DFT results

Ag4FeSbO6 in No. 15 by PBE+U => net magnetic moment μ 0.0 μB/atom